Within HSE06, CdSb4Se7 (space group C2/m) is found to have a calculated E_gap of 0.68 eV. A (001)-oriented surface of KAgCO3 (space group Ibca) was studied in r2SCAN, where its surface energy σ equals 0.20 J/m^2.